DFT results

compound	method	remark	energy of the defect at the boundary minus that of the same defect in bulk WSi₂ [eV]
diffusion of the interstitial C along the (103)[010] symmetric tilt grain boundary in C11b WSi2	DFT (r2SCAN)	not checked against measurements	-2.74